Formula & System & Method & Remark & Zn 1s binding energy shift without final-state effects, relative to the Zn average in the defect-free film [eV] & Initial-state Zn 1s core-level binding energy shift relative to the same atom in the defect-free structure [eV] \\
\hline
amorphous InGaZnO4 of low density (5.53 g/cm³) & Zn atom (bonded to 4 O; 3.15 Å from the defect) at interstitial H (charge +1; as a hydroxyl; nearest metals In at 2.5 Å, Zn at 2.6 Å, Zn at 2.8 Å, Ga at 2.9 Å and Zn at 3.2 Å) & r2SCAN meta-GGA & not checked against measurements; a learned potential made the glass; without the cell's charged background, about 0.2 eV higher per unit of positive charge; with the core hole its sign may differ & -0.13 & -0.11 \\